Calculations on tetragonal Ba₃MgO₄ (P4/nmm, tetragonal) with r2SCAN meta-GGA yield a density of 5.70 g/cm³, an energy above competing phases of 18 meV/atom and a cohesive energy of 5.19 eV/atom.
With r2SCAN meta-GGA, we obtain for orthorhombic CaIrO₃F (Pbcn, orthorhombic) a density of 6.74 g/cm³, an energy above competing phases of 35 meV/atom and a cohesive energy of 5.19 eV/atom.